Computed values

| Compound | Symmetry | Theory | Result |
|---|---|---|---|
| tetragonal Ti₂Ni₉Pd intermetallic | #123 | r²SCAN | average QTAIM atomic volume of Ti 8.8 Å3; average QTAIM atomic volume of Ni 11.8 Å3; average QTAIM atomic volume of Pd 14.7 Å3 |
| orthorhombic La₂Cu₂Sn₃ intermetallic | #63 | r²SCAN | average QTAIM atomic volume of La 23.9 Å3; average QTAIM atomic volume of Cu 17.0 Å3; average QTAIM atomic volume of Sn 29.5 Å3 |
| cubic Sr₂GaVO₆ (strontium gallium vanadium oxide) | #225 | r²SCAN | average QTAIM atomic volume of Sr 15.0 Å3; average QTAIM atomic volume of Ga 6.6 Å3; average QTAIM atomic volume of V 6.1 Å3; average QTAIM atomic volume of O 11.8 Å3 |
| Mn7Pd9 | I4/mmm | r²SCAN | average QTAIM atomic volume of Mn 11.4 Å3; average QTAIM atomic volume of Pd 17.4 Å3 |
| monoclinic PdPaI₆ (palladium protactinium iodide) | #12 | r2SCAN+rVV10 | average QTAIM atomic volume of Pd 21.0 Å3; average QTAIM atomic volume of Pa 20.8 Å3; average QTAIM atomic volume of I 44.5 Å3 |
| TiIr2Ga2 | Pmmn | r²SCAN | average QTAIM atomic volume of Ti 9.5 Å3; average QTAIM atomic volume of Ir 21.8 Å3; average QTAIM atomic volume of Ga 13.5 Å3 |
| trigonal Mg₂Al₂Se₄S | #164 | r2SCAN+rVV10 | average QTAIM atomic volume of Mg 5.8 Å3; average QTAIM atomic volume of Al 6.4 Å3; average QTAIM atomic volume of Se 36.7 Å3; average QTAIM atomic volume of S 31.0 Å3 |
| orthorhombic Ca₂Ag₃Al₅ intermetallic | #72 | r²SCAN | average QTAIM atomic volume of Ca 14.7 Å3; average QTAIM atomic volume of Ag 30.5 Å3; average QTAIM atomic volume of Al 16.9 Å3 |
| trigonal CaInUCl₆ (calcium indium uranium chloride) | #163 | r2SCAN+U | average QTAIM atomic volume of Ca 13.3 Å3; average QTAIM atomic volume of In 33.5 Å3; average QTAIM atomic volume of U 22.0 Å3; average QTAIM atomic volume of Cl 36.8 Å3 |
| PdInSn | Fmmm | r²SCAN | average QTAIM atomic volume of Pd 19.1 Å3; average QTAIM atomic volume of In 20.6 Å3; average QTAIM atomic volume of Sn 22.0 Å3 |
| tetragonal FeNi₂PtN (iron nickel platinum nitride) | #123 | r²SCAN | average QTAIM atomic volume of Fe 9.0 Å3; average QTAIM atomic volume of Ni 9.5 Å3; average QTAIM atomic volume of Pt 19.2 Å3; average QTAIM atomic volume of N 8.0 Å3 |
| tetragonal Ti₂MnGa₂ intermetallic | #127 | r²SCAN | average QTAIM atomic volume of Ti 11.7 Å3; average QTAIM atomic volume of Mn 16.5 Å3; average QTAIM atomic volume of Ga 19.6 Å3 |